Calculations on Sb(Si) in NiP2Si in P3m1 (site fraction 1/9) with r2SCAN yield a density of states within about 0.4 eV of the Fermi level of 0.356 states/eV per atom.

Calculations on Bi3SbSn3 in P-1 with TM yield a density of states within about 0.4 eV of the Fermi level of 0.554 states/eV per atom.

Calculations on AuPd9Sn2 in P4/mmm with rev-vdW-DF2 yield a density of states within about 0.4 eV of the Fermi level of 0.814 states/eV per atom.

With OFR2, we obtain for Bi replacing Ir in NiAs-type IrSn (5.56% Bi) a density of states within about 0.4 eV of the Fermi level of 0.454 states/eV per atom.

With r2SCAN, we obtain for La6P5S in C2/m a density of states within about 0.4 eV of the Fermi level of 0.202 states/eV per atom.

Calculations on a neutral Sb interstitial in In4PSb3 in R3m (32-atom cell) with LDA (remark: doubtful: a label or description may not fit the structure that was computed) yield a density of states within about 0.4 eV of the Fermi level of 0.123 states/eV per atom.

Calculations on Hf(U) in Ni4UZn in F-43m (site fraction 1/4) with PBEsol+SOC yield a density of states within about 0.4 eV of the Fermi level of 1.056 states/eV per atom.

With WC, we obtain for Ag7HgPd6 in C2 a density of states within about 0.4 eV of the Fermi level of 0.400 states/eV per atom.

Calculations on Ta2Fe6B in Fm-3m with r2SCAN yield a density of states within about 0.4 eV of the Fermi level of 0.897 states/eV per atom, a spin polarisation near the Fermi level of -82.23 % and a largest spin moment on one atom of 1.543 μB.

With HSEsol, we obtain for GdRu4Sn6 in I-42m a density of states within about 0.4 eV of the Fermi level of 0.428 states/eV per atom, a spin polarisation near the Fermi level of -2.07 % and a largest spin moment on one atom of 7.130 μB.

Calculations on Ge2Si7Sn3 in Cm with PBEsol yield a density of states within about 0.4 eV of the Fermi level of 0.136 states/eV per atom.

Calculations on CaLa2RhS4O2 in P-1 with HSE06 yield a density of states within about 0.4 eV of the Fermi level of 0.206 states/eV per atom.

With HSE06, we obtain for Co(Ir) in BIr in Cmcm (site fraction 1/16) a density of states within about 0.4 eV of the Fermi level of 0.085 states/eV per atom.

With PBEsol, we obtain for B2Rh3Y in P6/mmm a density of states within about 0.4 eV of the Fermi level of 0.380 states/eV per atom.

Calculations on C2S2Ti3Zr in P3m1 with revTPSS yield a density of states within about 0.4 eV of the Fermi level of 0.291 states/eV per atom.

With r2SCAN+rVV10, we obtain for Au substituting for Ni (site 2 of 3) in CoNi3Cu2Al6 in P4mm (8.33% Au) a density of states within about 0.4 eV of the Fermi level of 0.291 states/eV per atom, a spin polarisation near the Fermi level of 2.05 %, a net spin moment of the cell of 2.99 μB and a largest spin moment on one atom of 0.794 μB.

Calculations on AlIn2Sc3 in P4/mmm with HSE06 yield a density of states within about 0.4 eV of the Fermi level of 0.586 states/eV per atom.

With r2SCAN, we obtain for Ba2Au4ZnGa3 in C222 a density of states within about 0.4 eV of the Fermi level of 0.501 states/eV per atom.

Calculations on neutral Ga(In) in AsGa3InSb3 in R3m (supercell of 32 atoms) with PBEsol yield a density of states within about 0.4 eV of the Fermi level of 0.070 states/eV per atom.

Calculations on Bi(Sb) in AlInPSb in P3m1 (Bi doping level: 25%) with LDA yield a density of states within about 0.4 eV of the Fermi level of 0.161 states/eV per atom.

With LDA, we obtain for Ir3Ti5 in P4/mmm a density of states within about 0.4 eV of the Fermi level of 0.785 states/eV per atom.

Calculations on Se(Al) in NiAs-type AlP in P63/mmc (site fraction 1/18) with PBEsol yield a density of states within about 0.4 eV of the Fermi level of 0.125 states/eV per atom.

Calculations on AlCoMoTi in F-43m with HSE06 yield a density of states within about 0.4 eV of the Fermi level of 0.283 states/eV per atom, a spin polarisation near the Fermi level of 60.83 % and a largest spin moment on one atom of 2.057 μB.

Calculations on Pt12Sc3Ta in P4/mmm with r2SCAN yield a density of states within about 0.4 eV of the Fermi level of 0.436 states/eV per atom.